With PBEsol on HSE06 geometries, we obtain for Nb on Si's site in diamond cubic Si (space group Fd-3m) (charge -1, spin 1, about Td symmetry, nucleus: Si with 3 Si at 2.34 Å and 1 Nb at 2.50 Å, 2.5 Å from the atom with the most spin, mean of 4 alike) (remark: the isotropic part lacks core polarization) a ²⁹Si a_iso of 21.3 MHz and an anisotropic ²⁹Si hyperfine constant b (A∥ = a + 2b) of 0.49 MHz.